DFT results

1. CaLa2Bi9 (space group P4/mmm), neutral B interstitial, 24-atom cell: GGA-PBEsol density of states within about 0.4 eV of the Fermi level 0.491 states/eV per atom